First-principles data

scission of the germanium–oxygen bond in Ge(OH)$_{2}$F-OSiH$_{3}$ (a molecular model for the oxide of SiGe) by HCl in water, associative reaction path, 1 M etchant as a preformed complex, 3 added explicit waters / r2SCAN-D4/SMD//B3LYP-D4 (remark: this method missed its lab check; in ωB97M-V/SMD it lies below a neighboring minimum, so is no barrier from that side) / TS2 free energy referenced to the free reactants (H-transfer step, T = 25 °C) 12.5 kJ/mol
the aqueous cleavage of the Si-Si bond of SiH2(OH)-SiF3 (a cluster model of silicon) by water, 3 further explicit waters, in pure water, associative path / ωB97M-V/C-PCM//B3LYP-D4 (remark: this method missed its lab check; in ωB97M-V/SMD it lies below a neighboring minimum, so is no barrier from that side) / TS2 free energy referenced to the free reactants (H-transfer step, T = 25 °C) 48.0 kJ/mol / Gibbs energy of the third transition state relative to the separated reactants (Si-Si breaks, 25 °C) 57.6 kJ/mol / free energy of TS4 (2 hydrogen transfers) relative to the isolated reactants at 25 °C 29.8 kJ/mol
cleavage of the Si–O bond by HF in water for the Si(OH)F$_{2}$-OSiH$_{3}$ cluster model of SiO$_{2}$, extra explicit waters: 3, etchant: 1 M, mechanism: associative / PBE0-D3(BJ)/SMD//B3LYP-D4 (remark: this method missed its lab check; in ωB97M-V/SMD it lies below a neighboring minimum, so is no barrier from that side) / TS2 free energy referenced to the free reactants (H-transfer step, T = 25 °C) 27.1 kJ/mol
aqueous-phase Si–N bond cleavage by H2O in the silicon nitride model cluster Si(NH$_{2}$)$_{3}$-N(SiH$_{3}$)$_{2}$, in neat water with 3 additional explicit waters, associative route / LC-ωPBE-D3(BJ)/SMD//B3LYP-D4 (remark: this method missed its lab check; in ωB97M-V/SMD it lies below a neighboring minimum, so is no barrier from that side) / TS2 free energy referenced to the free reactants (H-transfer step, T = 25 °C) 44.5 kJ/mol
acid attack by aqueous H$_{3}$O⁺ that hydrolyzes the Si-N bond of the Si oxynitride model cluster Si(OSiH$_{3}$)(NH$_{2}$)$_{2}$-NHSiH$_{3}$, extra explicit waters: 3, etchant: 1 M, mechanism: associative / r2SCAN-D4/SMD//B3LYP-D4 (remark: this method missed its lab check; in ωB97M-V/SMD it lies below a neighboring minimum, so is no barrier from that side) / TS2 free energy referenced to the free reactants (H-transfer step, T = 25 °C) -12.4 kJ/mol / ΔG‡ of TS3 (step with 2 H transfers) with respect to the separated reactants at 25 °C -17.0 kJ/mol
aqueous cleavage of the Si-N bond of Si(NHSiH3)2F-NHSiH3 (a cluster model of silicon nitride) by HO2⁻ (keeping its O-O bond), extra explicit waters: 3, etchant: 1 M, mechanism: associative / PBE0-D3(BJ)/SMD//B3LYP-D4 (remark: this method missed its lab check; in ωB97M-V/SMD it lies below a neighboring minimum, so is no barrier from that side) / TS2 free energy referenced to the free reactants (H-transfer step, T = 25 °C) 19.1 kJ/mol
the aqueous cleavage of the Si-Ge bond of Si(GeH3)2F-GeH3 (a cluster model of SiGe) by OH⁻, 3 further explicit waters, etchant at 1 mol/L, associative path / r2SCAN-D4/SMD//B3LYP-D4 (remark: this method missed its lab check; no saddle was found, so a constrained structure stands in for it) / G$_{rel}$(TS2) at 25 °C (Si–Ge bond rupture, isolated reactants = 0) -5.4 kJ/mol
SiH$_{2}$(OH)-Si(GeH$_{3}$)$_{3}$/OH⁻ etch reaction (SiGe cluster model, Si-Si bond breaking, aqueous), extra explicit waters: 3, etchant: 1 M, mechanism: associative / r2SCAN-D4/SMD//B3LYP-D4 (remark: this method missed its lab check; in ωB97M-V/SMD it lies below a neighboring minimum, so is no barrier from that side) / Gibbs free energy of TS2 (Si–Si bond cleavage) relative to the separated reactants at 25 °C 13.9 kJ/mol
aqueous cleavage of the Si-Sb bond of SiH2(OH)-SbH2 (a cluster model of antimony-doped silicon) by OH⁻, extra explicit waters: 3, etchant: 1 M, mechanism: associative / PBE0-D3(BJ)/SMD//B3LYP-D4 (remark: this method missed its lab check; in ωB97M-V/SMD it lies below a neighboring minimum, so is no barrier from that side) / G$_{rel}$(TS2) at 25 °C (Si–Sb bond rupture, isolated reactants = 0) 6.5 kJ/mol
Si-Si bond cleavage in Si(SiH$_{3}$)$_{2}$(OH)-SiH$_{3}$ (a cluster model of silicon) by HF$_{2}$⁻ in aqueous solution, extra explicit waters: 3, etchant: 1 M, mechanism: associative / ωB97M-V/SMD//B3LYP-D4 (remark: this method missed its lab check; no saddle was found, so a constrained structure stands in for it) / Gibbs free energy of TS2 (Si–Si bond cleavage) relative to the separated reactants at 25 °C 74.3 kJ/mol
H$_{2}$SO$_{4}$-assisted Si(NH$_{2}$)$_{3}$-N(SiH$_{3}$)$_{2}$ + H2O reaction (aqueous Si–N cleavage, silicon nitride cluster model), associative reaction path, 1 M etchant as a preformed complex, 3 added explicit waters / PBE0-D3(BJ)/SMD//B3LYP-D4 (remark: this method missed its lab check; in ωB97M-V/SMD it lies below a neighboring minimum, so is no barrier from that side) / TS2 free energy referenced to the free reactants (H-transfer step, T = 25 °C) -46.7 kJ/mol
Si–N bond cleavage in the silicon nitride cluster model Si(NH$_{2}$)$_{2}$(OH)-NHSiH$_{3}$ by F⁻ with NH$_{4}$⁺ in aqueous solution, associative reaction path, 1 M etchant as a preformed complex, 3 added explicit waters / LC-ωPBE-D3(BJ)/SMD//B3LYP-D4 (remark: this method missed its lab check; in ωB97M-V/SMD it lies below a neighboring minimum, so is no barrier from that side) / TS2 free energy referenced to the free reactants (H-transfer step, T = 25 °C) 25.5 kJ/mol / Gibbs free energy change at 25 °C from the isolated reactants to the third transition state (transfer of hydrogen) 0.7 kJ/mol
the aqueous cleavage of the Ge-H bond of Ge(GeH3)2(OH)-H (a cluster model of germanium) by OH⁻, 3 further explicit waters, etchant at 1 mol/L, associative path / LC-ωPBE-D3(BJ)/SMD//B3LYP-D4 (remark: this method missed its lab check; no saddle was found, so a constrained structure stands in for it) / G$_{rel}$(TS2) at 25 °C (Ge–H bond rupture, isolated reactants = 0) 107.9 kJ/mol
Ge–O bond cleavage in GeH$_{2}$(GeH$_{3}$)–OH (germanium cluster model) by HCl in aqueous solution, associative reaction path, 1 M etchant as a preformed complex, 3 added explicit waters / LC-ωPBE-D3(BJ)/SMD//B3LYP-D4 (remark: this method missed its lab check; no saddle was found, so a constrained structure stands in for it; in ωB97M-V/SMD it lies below a neighboring minimum, so is no barrier from that side) / G$_{rel}$(TS2) at 25 °C (Ge–O bond rupture, isolated reactants = 0) -7.1 kJ/mol
the aqueous cleavage of the B-O bond of [B(OH)F2-OSiH3]⁻ (a cluster model of borosilicate glass) by HF2⁻, 3 further explicit waters, etchant at 1 mol/L, dissociative path / r2SCAN-D4/SMD//B3LYP-D4 (remark: this method missed its lab check; no saddle was found, so a constrained structure stands in for it; continuum solvation is poor at so high a charge) / ΔG$_{TS2}$ relative to the free reactants (B-F bond forming, T = 25 °C) 77.6 kJ/mol
acid attack by aqueous H$_{3}$O⁺ on the silicon nitride model cluster SiF$_{3}$-N(SiH$_{3}$)$_{2}$ with hydrolysis of its Si–N bond, extra explicit waters: 3, etchant: 1 M, mechanism: associative / DLPNO-CCSD(T)/CBS//B3LYP-D4 plus ωB97M-V/SMD solvation (remark: this method missed its lab check; in ωB97M-V/SMD it lies below a neighboring minimum, so is no barrier from that side) / TS2 free energy vs. free reactants (2 H transfers, 25 °C) 70.5 kJ/mol
the aqueous cleavage of the Ge-Ge bond of GeH(GeH3)2-GeH3 (a cluster model of germanium) by water, 3 further explicit waters, in pure water, direct path with no adduct / r2SCAN-D4/SMD//B3LYP-D4 (remark: this method missed its lab check; in ωB97M-V/SMD it lies below a neighboring minimum, so is no barrier from that side) / TS2 free energy referenced to the free reactants (H-transfer step, T = 25 °C) 149.2 kJ/mol / Gibbs free energy change at 25 °C from the isolated reactants to the third transition state (transfer of hydrogen) 142.7 kJ/mol
Si-O bond-breaking step in wet etching of Sn silicate by aqueous HF$_{2}$⁻ (cluster model Si(OH)$_{3}$-OSn(OH)$_{3}$), extra explicit waters: 3, etchant: 1 M, mechanism: associative / PBE0-D3(BJ)/SMD//B3LYP-D4 (remark: this method missed its lab check; in ωB97M-V/SMD it lies below a neighboring minimum, so is no barrier from that side; includes the metal's uptake of water; the metal may hold too few waters; forms with a further bridge, which can be much lower, were left out) / TS2 free energy referenced to the free reactants (H-transfer step, T = 25 °C) -10.6 kJ/mol
acid attack by aqueous H$_{3}$O⁺ on the silicon nitride model cluster Si(NH$_{2}$)$_{2}$F-NH$_{2}$ with hydrolysis of its Si–N bond, extra explicit waters: 3, etchant: 1 M, mechanism: associative / r2SCAN-D4/SMD//B3LYP-D4 (remark: this method missed its lab check; in ωB97M-V/SMD it lies below a neighboring minimum, so is no barrier from that side) / TS2 free energy referenced to the free reactants (H-transfer step, T = 25 °C) -27.8 kJ/mol / ΔG‡ of TS3 (step with 2 H transfers) with respect to the separated reactants at 25 °C -37.5 kJ/mol
cleavage of the Zr–O bond by H$_{2}$SO$_{4}$ in water for the Zr(OH)$_{3}$-OZr(OH)$_{3}$ cluster model of ZrO$_{2}$, microsolvated by 3 additional H2O, c(preassociated etchant) = 1 mol/L, entering ligand first adds to the metal center / r2SCAN-D4/SMD//B3LYP-D4 (remark: this method missed its lab check; in ωB97M-V/SMD it lies below a neighboring minimum, so is no barrier from that side; includes the metal's uptake of water; the metal may hold too few waters; forms with a further bridge, which can be much lower, were left out) / TS2 free energy referenced to the free reactants (H-transfer step, T = 25 °C) -120.8 kJ/mol
the aqueous cleavage of the Si-Si bond of Si(SiH3)2(OH)-SiH3 (a cluster model of silicon) by water (helped by NH3), 3 further explicit waters, etchant at 1 mol/L, associative path / ωB97M-V/C-PCM//B3LYP-D4 (remark: this method missed its lab check; no saddle was found, so a constrained structure stands in for it) / Gibbs free energy of TS2 (Si–Si bond cleavage) relative to the separated reactants at 25 °C 75.1 kJ/mol
aqueous-phase hydrolysis of the Si-Ge linkage by water in the SiH$_{3}$-GeH$_{3}$ cluster representing SiGe, +3 explicit H2O, pure H2O, direct, no adduct / ωB97M-V/SMD//B3LYP-D4 (remark: this method missed its lab check; in ωB97M-V/SMD it lies below a neighboring minimum, so is no barrier from that side) / TS2 free energy vs. free reactants (2 H transfers, 25 °C) 90.2 kJ/mol
Ge–H bond scission by HF$_{2}$⁻(aq) in the Ge(GeH$_{3}$)F$_{2}$-H cluster model of germanium, extra explicit waters: 3, etchant: 1 M, mechanism: associative / ωB97M-V/C-PCM//B3LYP-D4 (remark: this method missed its lab check; in ωB97M-V/SMD it lies below a neighboring minimum, so is no barrier from that side) / Gibbs free energy of TS2 (Ge–F bond formation and 2 H transfers) relative to the separated reactants at 25 °C 56.9 kJ/mol
SiH-NH + HF reaction (aq, Si–N cleavage, corner site of the Si$_{4}$(NH)$_{6}$ cage model of silicon nitride, other corners bearing H), extra explicit waters: 3, etchant: 1 M, mechanism: associative / ωB97M-V/C-PCM//B3LYP-D4 (remark: this method missed its lab check; in ωB97M-V/SMD it lies below a neighboring minimum, so is no barrier from that side) / G$_{rel}$(TS2) at 25 °C (Si–N bond rupture, isolated reactants = 0) -44.9 kJ/mol